Calculated properties

The band of the bend of OH bonded to Si (mixed with the Si-O stretch of OH bonded to Si; motion of the slab's own bonds; the higher in wavenumber of 2 such; one mode per cell) at the reacting site before the step O-MoCl4* + BEt3 → O-MoEtCl3* + BEt2Cl (earlier: MoCl5 binds at O-H and loses Cl as HCl) on α-cristobalite SiO2(101) with a single-silanol density of 4.9 nm⁻² (cell area 1.6 nm²) was studied in rev-vdW-DF2 (remark: not checked against measurements), where its IIR per cell (E ⊥ surface) equals 4.2 km/mol.
Within r2SCAN ΔSCF on r2SCAN+rVV10 geometries, a C atom (bonded to 3 H and C) of intact adsorbed EtOH on hydroxyl-covered m-HfO2(-111) with terminal OH at 2.3/nm², bridging OH at 2.3/nm² and H2O at 2.3/nm² (adsorbed at a surface density of 0.76 × 10¹⁴ per cm²) (remark: not checked against measurements) is found to have a ΔBE(C 1s) relative to the C bonded to 3 H and C in gaseous C2H5OH of -0.09 eV, an initial-state part of the C 1s shift (relative to C bonded to 3 H and C in gaseous EtOH) of 0.90 eV and a final-state (screening) part of the C 1s shift (relative to C bonded to 3 H and C in gaseous EtOH) of -0.99 eV.
A complex of substitutional boron and substitutional platinum in Si (silicon) (total magnetic moment 1 μB for q = 0 and 0 μB for q = -1) was studied in DD-r2SCAN (remark: such values missed their lab check), where its emission FWHM at 0 K for electron capture in charge state 0 equals 0.11 eV and its free-to-bound emission linewidth at 0 K (hole capture in charge state -1) equals 0.10 eV.
the reactant complex of the gas-phase protolysis Ru(Me-amd)2(CO)2 + CH3OH → Ru(Me-amd)(CH3O)(CO)2 + HMe-amd (singlet; HMe-amd: N,N'-dimethylacetamidine, Me-amd: N,N'-dimethylacetamidinate) was studied in ωB97X-D3(BJ), where its separation of the hydrogen and nitrogen atoms between which the reaction forms a bond equals 2.03 Å and its H–N Mayer BO (bond made in the reaction) equals 0.00.
Within DD-PBE0 on HSE06 geometries, a complex of a nitrogen-for-oxygen substitution and interstitial copper in corundum (alumina) (charge +2, spin 1, about C1 symmetry, nucleus: O with 1 Cu at 1.93 Å and 4 Al at 1.93 to 2.09 Å, 1.93 Å from the atom with the most spin, mean of 2 alike) (remark: the sign means little, as η is near 1) is found to have a ¹⁷O CQ of -2.70 MHz.
Within rev-vdW-DF2//r2SCAN+rVV10, the etch step *YF2 + *O + HF(g) + HF(g) → *YF2-F + *O-H + HF(g) (HF splitting its H-F bond over YF2 and O, with a second HF as the proton's relay) on fluorinated bixbyite Y2O3(111), with 9.3 F per nm² (at a site with one Y that starts bonded to O at 2.20, O at 2.22, O at 2.28, O at 2.33, F at 2.29 and F at 2.38 Å, 1.94 nm² cell) (remark: not checked against measurements; the surface has many forms, and lower ones may exist) is found to have a pre-reaction coadsorption energy of the two molecules (negative values indicate binding) of -1.13 eV, a reaction energy from separated reactants to separated products of -1.43 eV, a reaction energy from separated reactants to adsorbed products of -2.18 eV and an E_des of the gaseous product of 0.75 eV.
Within DFT (r2SCAN), diffusion of the Pt_Ti-V_Ti complex in α-titanium (path: the lowest for long-range travel within one plane) is found to have a migration energy ΔEm of 1.02 eV.
Within r2SCAN+rVV10, HfO2 + 6.25 at.% Nd (cation basis), orthorhombic Pbca, antipolar, with 1.56% of O sites empty to balance the dopant charge (coherent with the (111) plane of the polar phase at +2% biaxial strain, in its own most stable orientation, one SQS supercell (Hf30Nd2O63)) is found to have an average effective coordination number of Nd of 7.1, an average bond length of Nd of 2.390 Å, an average effective coordination number of Hf of 6.6, an average bond length of Hf of 2.139 Å, an average effective coordination number of O of 3.3 and an average bond length of O of 2.145 Å.
one added water molecule (whole or as two hydroxyls) in amorphous Ga-Zn oxide (Ga:Zn = 5:1) (charge 0, as a whole molecule, with O bonded to Ga at 2.05 Å) was studied in DFT (r2SCAN) (remark: a learned potential made the glass), where its maximum harmonic wavenumber ν̃_max of the defect atoms, host held fixed equals 3428 cm⁻¹ and its Bader charge of that O equals -1.28 e.
monoclinic β-Ga2O3 (C2/m) with 1.11% of the O atoms replaced by S (6.3×10²⁰ cm⁻³) (neutral dopants in periodic images, 3 Ga neighbours, 1 tetrahedral, cell of undoped host at r2SCAN, no SOC) was studied in DFT (r2SCAN) (remark: the same calculation in HSE06 missed its lab check; other states lie between the host-like edges), where its calculated change in the gap between the host-like VBM and CBM on doping equals 0.102 eV.
HBr on GaN(0001) covered by Cl at three-quarters of a monolayer, counted per top Ga atom (non-dissociative adsorption, θ = 0.95 nm⁻²) was studied in ωB97M-V//r2SCAN+rVV10 (remark: not checked against measurements; the slab has an unscreened polarization field), where its Ead (negative values indicate attraction to the surface) equals -0.20 eV.
thermal ALD of Ir on Ir(111) using sequential pulses of Ir(hfac)(CO)2, O3 and H2 (doses: 10 Pa for 2 s then 100 Pa for 10 s then 100 Pa for 10 s, with 5 s purges, hfac: hexafluoroacetylacetonate) was studied in a mean-field microkinetic model on rev-vdW-DF2 (worse than guessing on published processes) (remark: this model missed its lab check; the model has no sink for the precursor's carbon, so any that stays limits growth; self-limited growth), where its net Ir atom uptake per ALD cycle at 200 °C equals 1.9 atoms/nm² and its net Ir atom uptake per ALD cycle at 300 °C equals 2.7 atoms/nm².
Sb substituted for a single top-layer Ti atom at the Si/Ti-terminated (131) face of C54-structured TiSi2 (indices refer to a cell with a < b < c) was studied in r2SCAN+rVV10 on rescaled rev-vdW-DF2 geometries (remark: the same calculation in rev-vdW-DF2 missed its lab check on pure metals; metastable, as the impurity lies lower away from the site), where its substitution energy of Sb for Ti (Sb referenced to gas-phase SbH3 minus 3/2 H2, Ti to solid Ti) equals 0.00 eV and its segregation energy E_seg with respect to the same type of site at a depth of 4.6 Å (negative if this site is favoured) equals -3.57 eV.
An ordered monolayer of the carboxylic acid C13H10O2 (R-COOH → RCOO* + ½ H2, R = biphenyl-4-yl) on pristine (111) facet of Rh was studied in BEEF-vdW on rev-vdW-DF2 geometries (remark: this kind of calculation missed its lab check), where its surface density that minimises the energy per adsorbed molecule (3.22, 4.02 and 4.6 compared) equals 4.02 molecules/nm².
An aluminum-for-silicon substitution in β-silicon carbide (total magnetic moment 1 μB for q = 0 and 0 μB for q = -1) was studied in DD-r2SCAN, where its offset ΔQ of the potential energy curve minima for charge states 0 and -1 equals 0.66 amu^½ Å and its largest atomic displacement between the 0 and -1 charge states equals 0.06 Å.
Within PBEsol on HSE06 geometries, a complex of a hafnium-for-zirconium substitution and a niobium-for-zirconium substitution in baddeleyite (zirconia) (charge -1, spin 1, about C1 symmetry, nucleus: Zr with 7 O at 2.07 to 2.26 Å, 3.43 Å from the atom with the most spin) (remark: hardly checked against measurements for such a metal; the isotropic part lacks core polarization) is found to have a ⁹¹Zr anisotropic hyperfine coupling constant b (A∥ = a + 2b) of 0.22 MHz.